FeCo₃ in I4/mmm by MEAM (force field) -> Voigt–Reuss–Hill shear modulus 80.91 GPa, E_Hill 215.3 GPa, elastic modulus C11 275.7 GPa, elastic modulus C12 177.2 GPa, elastic modulus C13 183.7 GPa, elastic modulus C33 267.5 GPa
Ti7VC4 in R3m by optPBE-vdW -> mean density of states in a window of roughly ±0.4 eV centred on EF 0.663 states/eV per atom